Computed values

1. TiCo2Al2 (R3m): r2SCAN total magnetic moment per atom 0.38 Bohr magnetons per atom
2. OsMnSn4 (I422): r2SCAN (remark: doubtful: it includes the strain energy of another functional's geometry) heat of formation 0.05 eV per atom
3. WSTe, sheet, bilayer, one layer rotated by 180°, S directly above Te: LDA interlayer binding energy of the bilayer 0.100 J/m2
4. Cu5In (P-62m): r2SCAN cell volume per atom 13.1 Å^3/atom